SiH4 adsorbed on Ge(111), with one Cl on each top Ge atom, coverage 0.80 per nm², intact | r2SCAN+rVV10 | shortest nonbonded distance from Si of the adsorbed species to Cl of the substrate surface 3.93 Å | largest Si-H bond length change upon adsorption 0.001 Å